Computed values

Crystal & Symmetry & Case & Theory & Remark & Result \\
\hline
K$_{5}$AgO$_{2}$Po & P4/mmm & - & DFT (LDA) & - & volume 28.2 Å³ per atom \\
In$_{2}$GaAlN$_{4}$ & P3m1 & - & hybrid DFT (HSE06) & - & lowest optical phonon at the zone centre (negative if imaginary) 71.78 cm⁻¹ \\
Fe3NiB2 & Fmm2 & - & HISS & - & calculated band gap 0.00 eV \\
HgZnSSe & R3m & -0.5% biaxial strain in the (0001) plane & DFT (r2SCAN) & without LO-TO splitting & highest zone-center phonon 295 cm⁻¹ \\